Relaxed structures from a DFT study of the etch step PF3(g) → F (on 1 Ti) + PF2 (on 1 O and 1 Ti) (PF3 breaking its P-F bond) on bare tetragonal SrTiO3(001), TiO2-ended

They can include metastable forms and reference structures, such as a clean host or a free molecule. Learned potentials proposed many of the starting structures, and made any amorphous part.

A slab (F3O64PSr16Ti24), relaxed in r2SCAN+rVV10 with the first 40 atoms held:
108
Lattice="11.0046 0 0 0 11.0046 0 0 0 25" pbc="T T F"
O 1.368 1.44 6.019
O 4.113 1.425 6.011
O 6.871 1.44 6.019
O 9.615 1.425 6.011
O 1.376 4.192 6.007
O 4.133 4.176 6
O 6.878 4.192 6.007
O 9.636 4.176 6
O 1.368 6.943 6.019
O 4.113 6.928 6.011
O 6.871 6.943 6.019
O 9.615 6.928 6.011
O 1.376 9.694 6.007
O 4.133 9.679 6
O 6.878 9.694 6.007
O 9.636 9.679 6
Ti 2.747 2.672 6.094
Ti 8.249 2.672 6.094
Ti 5.495 5.42 6.092
Ti 10.997 5.42 6.092
Ti 2.747 8.175 6.094
Ti 8.249 8.175 6.094
Ti 5.495 10.922 6.092
Ti 10.997 10.922 6.092
Sr -0.001 2.709 7.84
Sr 5.502 2.709 7.84
Sr 2.739 5.46 7.839
Sr 8.241 5.46 7.839
Sr -0.001 8.211 7.84
Sr 5.502 8.211 7.84
Sr 2.739 10.963 7.839
Sr 8.241 10.963 7.839
O 5.492 0.015 7.94
O 10.994 0.015 7.94
O 2.755 2.787 7.94
O 8.258 2.787 7.94
O 5.492 5.518 7.94
O 10.994 5.518 7.94
O 2.755 8.29 7.94
O 8.258 8.29 7.94
O 1.49 1.294 9.888
O 6.996 1.294 9.88
O 4.242 1.521 9.906
O 9.747 1.526 9.891
Ti 2.745 2.673 9.913
Ti 8.248 2.67 9.892
O 1.256 4.048 9.894
O 6.763 4.048 9.897
O 4.01 4.277 9.905
O 9.51 4.279 9.906
Ti 5.477 5.422 9.891
Ti 10.981 5.425 9.89
O 1.489 6.796 9.881
O 6.994 6.797 9.881
O 4.241 7.027 9.888
O 9.744 7.029 9.895
Ti 2.744 8.174 9.892
Ti 8.244 8.178 9.888
O 1.259 9.547 9.889
O 6.765 9.543 9.885
O 4.011 9.776 9.917
O 9.512 9.779 9.91
Ti 5.479 10.927 9.906
Ti 10.983 10.927 9.893
O 0.016 0.013 11.848
O 8.266 2.757 11.847
O 5.515 5.534 11.846
O 2.743 8.252 11.848
O 5.549 0.003 11.853
Sr 10.981 2.728 11.939
O 2.746 2.776 11.855
O 0.012 5.523 11.852
Sr 2.718 5.473 11.946
Sr 8.217 5.476 11.933
Sr 5.475 8.23 11.93
Sr 10.979 8.236 11.933
O 8.25 8.261 11.852
Sr 8.223 10.983 11.947
Sr 5.474 2.725 11.953
Sr 2.731 10.991 11.956
O 4.224 1.417 13.726
Ti 2.642 2.743 13.735
Ti 8.18 2.745 13.693
Ti 5.424 5.501 13.691
Ti 10.92 5.495 13.694
Ti 2.662 8.231 13.693
Ti 8.186 8.226 13.693
O 4.174 9.644 13.747
Ti 5.452 10.94 13.72
Ti 10.922 10.987 13.693
O 1.429 1.381 13.767
O 6.948 1.392 13.799
O 9.688 1.374 13.777
O 1.42 4.133 13.788
O 6.934 4.141 13.767
O 9.687 4.133 13.777
O 4.18 4.155 13.78
O 1.414 6.884 13.788
O 4.171 6.893 13.777
O 6.923 6.898 13.789
O 9.664 6.881 13.779
O 1.429 9.633 13.784
O 6.926 9.641 13.791
O 9.68 9.63 13.767
F 3.291 2.317 15.942
F 5.047 0.547 16.001
P 4.92 2.172 15.975
F 4.956 2.268 17.561

A slab (F3O64PSr16Ti24), relaxed in r2SCAN+rVV10 with the first 40 atoms held:
108
Lattice="11.0046 0 0 0 11.0046 0 0 0 25" pbc="T T F"
O 1.368 1.44 6.019
O 4.113 1.425 6.011
O 6.871 1.44 6.019
O 9.615 1.425 6.011
O 1.376 4.192 6.007
O 4.133 4.176 6
O 6.878 4.192 6.007
O 9.636 4.176 6
O 1.368 6.943 6.019
O 4.113 6.928 6.011
O 6.871 6.943 6.019
O 9.615 6.928 6.011
O 1.376 9.694 6.007
O 4.133 9.679 6
O 6.878 9.694 6.007
O 9.636 9.679 6
Ti 2.747 2.672 6.094
Ti 8.249 2.672 6.094
Ti 5.495 5.42 6.092
Ti 10.997 5.42 6.092
Ti 2.747 8.175 6.094
Ti 8.249 8.175 6.094
Ti 5.495 10.922 6.092
Ti 10.997 10.922 6.092
Sr -0.001 2.709 7.84
Sr 5.502 2.709 7.84
Sr 2.739 5.46 7.839
Sr 8.241 5.46 7.839
Sr -0.001 8.211 7.84
Sr 5.502 8.211 7.84
Sr 2.739 10.963 7.839
Sr 8.241 10.963 7.839
O 5.492 0.015 7.94
O 10.994 0.015 7.94
O 2.755 2.787 7.94
O 8.258 2.787 7.94
O 5.492 5.518 7.94
O 10.994 5.518 7.94
O 2.755 8.29 7.94
O 8.258 8.29 7.94
O 1.49 1.286 9.869
O 6.995 1.292 9.874
O 4.244 1.526 9.893
O 9.747 1.527 9.891
Ti 2.739 2.669 9.908
Ti 8.245 2.671 9.893
O 1.258 4.043 9.894
O 6.762 4.046 9.904
O 4.013 4.276 9.935
O 9.511 4.278 9.911
Ti 5.48 5.43 9.903
Ti 10.98 5.424 9.892
O 1.493 6.794 9.879
O 7.001 6.796 9.863
O 4.246 7.031 9.882
O 9.75 7.029 9.893
Ti 2.745 8.171 9.892
Ti 8.246 8.174 9.891
O 1.257 9.544 9.902
O 6.76 9.547 9.899
O 4.007 9.781 9.913
O 9.51 9.781 9.911
Ti 5.475 10.93 9.893
Ti 10.981 10.929 9.892
O 5.524 0.028 11.848
O 8.258 2.741 11.848
O 5.544 5.576 11.847
O 8.254 8.248 11.85
O 0.016 0.027 11.852
O 2.72 2.726 11.854
Sr 5.463 2.742 11.948
Sr 10.977 2.731 11.948
O 0.02 5.519 11.85
Sr 8.221 5.481 11.942
O 2.763 8.245 11.851
Sr 5.475 8.241 11.945
Sr 10.98 8.23 11.943
Sr 2.716 10.98 11.943
Sr 8.217 10.984 11.941
Sr 2.72 5.468 11.956
Ti 2.658 2.709 13.728
Ti 8.171 2.739 13.693
O 4.153 4.171 13.676
Ti 5.449 5.516 13.705
Ti 10.922 5.492 13.693
Ti 2.672 8.242 13.694
Ti 8.178 8.248 13.695
Ti 5.426 11 13.692
Ti 10.918 10.99 13.696
O 1.415 1.373 13.81
O 4.171 1.379 13.768
O 6.921 1.386 13.795
O 9.67 1.364 13.784
O 1.419 4.122 13.802
O 6.92 4.127 13.755
O 9.676 4.124 13.764
O 1.424 6.883 13.789
O 4.179 6.886 13.816
O 6.93 6.887 13.802
O 9.675 6.869 13.781
O 1.427 9.629 13.773
O 4.181 9.639 13.763
O 6.931 9.633 13.771
O 9.682 9.62 13.768
F 3.235 3.236 15.983
F 4.971 4.96 16.085
P 3.369 4.837 16.191
F 3.367 4.735 17.767

A slab (F3O64PSr16Ti24), relaxed in r2SCAN+rVV10 with the first 40 atoms held:
108
Lattice="11.0046 0 0 0 11.0046 0 0 0 25" pbc="T T F"
O 1.368 1.44 6.019
O 4.113 1.425 6.011
O 6.871 1.44 6.019
O 9.615 1.425 6.011
O 1.376 4.192 6.007
O 4.133 4.176 6
O 6.878 4.192 6.007
O 9.636 4.176 6
O 1.368 6.943 6.019
O 4.113 6.928 6.011
O 6.871 6.943 6.019
O 9.615 6.928 6.011
O 1.376 9.694 6.007
O 4.133 9.679 6
O 6.878 9.694 6.007
O 9.636 9.679 6
Ti 2.747 2.672 6.094
Ti 8.249 2.672 6.094
Ti 5.495 5.42 6.092
Ti 10.997 5.42 6.092
Ti 2.747 8.175 6.094
Ti 8.249 8.175 6.094
Ti 5.495 10.922 6.092
Ti 10.997 10.922 6.092
Sr -0.001 2.709 7.84
Sr 5.502 2.709 7.84
Sr 2.739 5.46 7.839
Sr 8.241 5.46 7.839
Sr -0.001 8.211 7.84
Sr 5.502 8.211 7.84
Sr 2.739 10.963 7.839
Sr 8.241 10.963 7.839
O 5.492 0.015 7.94
O 10.994 0.015 7.94
O 2.755 2.787 7.94
O 8.258 2.787 7.94
O 5.492 5.518 7.94
O 10.994 5.518 7.94
O 2.755 8.29 7.94
O 8.258 8.29 7.94
O 1.496 1.285 9.88
O 7.001 1.289 9.882
O 4.253 1.527 9.891
O 9.752 1.532 9.895
Ti 2.746 2.67 9.913
Ti 8.251 2.671 9.895
O 1.252 4.042 9.899
O 6.756 4.042 9.899
O 4.005 4.284 9.907
O 9.505 4.283 9.907
Ti 5.478 5.423 9.89
Ti 10.981 5.423 9.893
O 1.495 6.792 9.881
O 6.997 6.792 9.883
O 4.246 7.032 9.893
O 9.748 7.033 9.894
Ti 2.744 8.176 9.894
Ti 8.246 8.177 9.891
O 1.253 9.541 9.896
O 6.758 9.542 9.89
O 4.004 9.783 9.913
O 9.508 9.784 9.911
Ti 5.475 10.93 9.894
Ti 10.985 10.93 9.893
O 5.529 0.011 11.848
O 2.757 2.747 11.845
O 0.017 0.021 11.851
O 8.26 2.756 11.851
O 0.013 5.523 11.853
Sr 2.72 5.487 11.941
O 5.514 5.523 11.852
Sr 8.22 5.478 11.941
O 2.752 8.249 11.851
Sr 5.473 8.24 11.939
Sr 10.979 8.24 11.942
O 8.252 8.256 11.851
Sr 8.221 10.986 11.944
Sr 5.474 2.731 11.951
Sr 10.991 2.734 11.96
Sr 2.719 10.998 11.966
Ti 10.923 0 13.695
Ti 8.172 2.743 13.697
Ti 2.699 2.801 13.74
Ti 5.442 5.519 13.692
Ti 10.913 5.512 13.697
Ti 2.667 8.248 13.698
Ti 8.177 8.257 13.694
Ti 5.426 10.994 13.694
O 4.181 1.348 13.773
O 1.416 1.362 13.802
O 6.926 1.38 13.785
O 9.668 1.361 13.781
O 1.429 4.123 13.789
O 4.178 4.109 13.768
O 6.93 4.126 13.78
O 9.69 4.121 13.775
O 1.418 6.877 13.789
O 4.167 6.854 13.788
O 6.915 6.878 13.782
O 9.664 6.867 13.786
O 1.427 9.621 13.782
O 4.186 9.612 13.764
O 6.936 9.625 13.789
O 9.682 9.616 13.765
P 2.33 1.88 16.197
F 2.694 0.37 16.286
F 0.824 1.791 16.603
F 2.9 2.318 17.593
